DFT results

We ran DFT (r2SCAN) on ordered K1.5Rb1.5H2F (C2) and found that its average of the 6 shortest interatomic distances from the Rb site is 2.891 Å.